Computed values

| Compound | Symmetry | System | Method | Remark | Density of states within about 0.2 eV of the Fermi energy [states/eV per atom] |
|---|---|---|---|---|---|
| Fe1 Ti4 | I4/m, #87 | (101) slab, 11.0-Å-thick slab | DFT (LDA) | - | 1.181 |
| MgSc2Au2 | P4/mbm | (100) surface, 15.3 Å film | DFT-PBEsol | doubtful: the cells may differ in a second way, such as a distortion that only some of them made, so their differences needn't come from the stated change | 0.770 |